First-principles data

Sc4BiTe2S (Pmmm) / r2SCAN meta-GGA (remark: doubtful: the cell and its end members may not have kept one structure) / excess enthalpy over a mechanical mixture of Pmmm Sc4BiS3 and Pmmm Sc4BiTe3 35.05 meV per atom